Simulation summary

orthorhombic Hf2CaSrO6 [Imm2] / MS0 / atomic volume 13.2 Å^3/atom
orthorhombic GaAl2YN4 [Pmm2] / HSE / lowest optical phonon frequency at Γ (imaginary shown as negative) 131.3 1/cm
tetragonal B2PAs [P-4m2], +1.5% biaxial strain parallel to (100), zero out-of-plane strain / GFN1-xTB (tight binding) / theoretical band gap 1.57 eV
InAl4P5 [I-4] / HSE / theoretical minimum direct band gap 2.822 eV